We ran ωB97M-V//ωB97X-D3(BJ) on gaseous Rh(iPr-amd)(CO)2 (name: dicarbonyl(N,N'-diisopropylacetamidinato)rhodium) and found that its energy change on structural relaxation of the cation after vertical ionization is -0.32 eV.

We ran ωB97M-V//ωB97X-D3(BJ) on gaseous Te(CF3)2 (name: bis(trifluoromethyl)tellurium) and found that its energy change on structural relaxation of the cation after vertical ionization is -0.26 eV and its E(anion//anion) − E(anion//neutral) is -0.82 eV.

We ran ωB97M-V//ωB97X-D3(BJ) on gaseous TiCl3Br (name: bromotrichlorotitanium) and found that its energy change on structural relaxation of the cation after vertical ionization is -0.44 eV and its E(anion//anion) − E(anion//neutral) is -0.54 eV.

We ran ωB97M-V//ωB97X-D3(BJ) on gaseous InCl(NH2) (name: amidochloroindium) and found that its energy change on structural relaxation of the cation after vertical ionization is -1.13 eV and its E(anion//anion) − E(anion//neutral) is -0.50 eV.

We ran ωB97M-V//ωB97X-D3(BJ) on gaseous BCl2(SMe) (name: dichloro(methanethiolato)borane) and found that its energy change on structural relaxation of the cation after vertical ionization is -0.29 eV.

We ran ωB97M-V//ωB97X-D3(BJ) on gaseous SiCl2(py) (name: dichloro(pyridine)silicon) and found that its energy change on structural relaxation of the cation after vertical ionization is -0.86 eV and its E(anion//anion) − E(anion//neutral) is -0.40 eV.

When gaseous RhH(PF3)3 (name: hydridotris(trifluorophosphine)rhodium) is calculated with ωB97M-V//ωB97X-D3(BJ), the energy change on structural relaxation of the cation after vertical ionization is -0.56 eV and the E(anion//anion) − E(anion//neutral) is -0.88 eV.

When gaseous Hf(OMe)4(AsH3) (name: (arsine)tetramethoxohafnium) is calculated with ωB97M-V//ωB97X-D3(BJ), the cation relaxation energy (E_rearranged − E_neutral geometry) is -2.16 eV.